Calculated properties

2H-MoS2 (P6_3/mmc, hexagonal), Fe_{Mo}
functional: r2SCAN+rVV10
Bader charge of the Fe atom in charge state +1: 0.83 e
Bader charge of the Fe atom in charge state -1: 0.97 e
Bader charge of the Fe atom in charge state -2: 1.03 e